Calculated properties

Within r2SCAN+rVV10, Pbca-phase HfO$_{2}$:Al (Al on 6.25% of cation sites) with compensating vacancies on 1.56% and further uncompensated vacancies on 1.56% of O sites (relaxed lattice parameters and positions (zero stress), one Hf$_{30}$Al$_{2}$O$_{62}$ SQS, no configurational averaging) is found to have a mean Bader net atomic charge on aluminum of 2.60 e, a mean Bader net atomic charge on hafnium of 2.68 e and a mean Bader net atomic charge on oxygen of -1.38 e.
planar-constrained hexagonal h-Al$_{0.75}$Sc$_{0.25}$N with 8.33% of the cations replaced by Ga (+3% biaxial strain relative to the wurtzite phase's (0001) plane, one Al$_{32}$Sc$_{12}$Ga$_{4}$N$_{48}$ SQS cell) was studied in r2SCAN+rVV10, where its mean Bader net atomic charge on aluminum equals 2.52 e, its mean Bader net atomic charge on gallium equals 1.70 e, its mean Bader net atomic charge on scandium equals 1.87 e and its mean Bader net atomic charge on nitrogen equals -2.29 e.
Within r2SCAN+rVV10, polar orthorhombic (Pca21) Hf0.5Zr0.5O2 with Al on 3.12% of the cation sites and F on 1.56% of the anion sites (stress-free, one quasi-random Zr16Hf15AlO63F cell) is found to have a mean Bader net atomic charge on aluminum of 2.61 e, a mean Bader net atomic charge on hafnium of 2.73 e, a mean Bader net atomic charge on zirconium of 2.69 e, a mean Bader net atomic charge on oxygen of -1.36 e and a mean Bader net atomic charge on fluorine of -0.87 e.
wurtzite Al0.67Sc0.33N with B on 8.33% of the cation sites ((0001) film at +3% biaxial strain, one quasi-random Al28Sc16B4N48 cell) was studied in r2SCAN+rVV10, where its mean Bader net atomic charge on aluminum equals 2.49 e, its mean Bader net atomic charge on scandium equals 1.90 e, its mean Bader net atomic charge on boron equals 2.24 e and its mean Bader net atomic charge on nitrogen equals -2.27 e.